## thermal ALD of Ru on Ru(0001) from RuF5, then Zn(C2H5)2, doses: 10 Pa for 2 s then 100 Pa for 10 s, with 5 s purges
a mean-field microkinetic model on r2SCAN+rVV10//rev-vdW-DF2 (worse than guessing on published processes) results
remark: this model missed its lab check; no growth of Ru, with solid C favoured; that may be false, as this functional puts deposition too far uphill; the co-reactant alone keeps depositing its own metal; a gap in growth may be false, as a full layer can jam in the model
net GPC (Ru, 300 °C): 0.00 atoms/nm²
net GPC (Ru, 400 °C): 0.00 atoms/nm²